First-principles data

The (11-20) surface of CrNbCN (R3m) (4.6 Å film) was studied in HSE12s, where its N(E) within ~0.2 eV of E_F equals 0.302 states/eV per atom, its DOS spin polarization near E_F equals 32.84 % and its largest atomic spin magnetic moment equals 2.658 μ_B.
Hf2ZrNbN4 (#187) was studied in MGGAC, where its N(E) within ~0.2 eV of E_F equals 0.361 states/eV per atom.
Pt2Ag (#164) was studied in DFT (PBEsol), where its N(E) within ~0.2 eV of E_F equals 1.025 states/eV per atom and its ⟨v_F⟩ equals 4.484 10⁵ m/s.
The (100) surface of La3PtTe2 (#139) (6.7 Å film) was studied in r2SCAN meta-GGA, where its N(E) within ~0.2 eV of E_F equals 0.782 states/eV per atom.
Within MGGAC, the (10-11) surface of Ca4Au2Ge (#166) (8.6 Å film) is found to have a N(E) within ~0.2 eV of E_F of 0.365 states/eV per atom.
The (001) surface of Sr3MgIn (#63) (8.7 Å film) was studied in r2SCAN meta-GGA (remark: doubtful), where its N(E) within ~0.2 eV of E_F equals 0.797 states/eV per atom.
Within HSE06 hybrid DFT, the (100) surface of LaAu2Ag2 (#139) (4.0 Å film) is found to have a N(E) within ~0.2 eV of E_F of 0.683 states/eV per atom.
The (110) surface of W2MoCo3 (Pmm2) (6.4 Å film) was studied in HSE06 hybrid DFT, where its N(E) within ~0.2 eV of E_F equals 0.614 states/eV per atom.
Within DFT-LDA, In5As3Sb2 (#12) is found to have a N(E) within ~0.2 eV of E_F of 0.574 states/eV per atom.
Within DFT (PBEsol), the (001) surface of Nb2Sn3 (#64) (10.6 Å film) is found to have a N(E) within ~0.2 eV of E_F of 0.684 states/eV per atom.
Within r2SCAN meta-GGA, the (010) surface of WCoPt (#44) (9.2 Å film) is found to have a N(E) within ~0.2 eV of E_F of 0.879 states/eV per atom, a DOS spin polarization near E_F of -21.25 % and a largest atomic spin magnetic moment of 1.915 μ_B.
PtAs (#194) was studied in r2SCAN meta-GGA, where its N(E) within ~0.2 eV of E_F equals 0.478 states/eV per atom and its ⟨v_F⟩ equals 6.636 10⁵ m/s.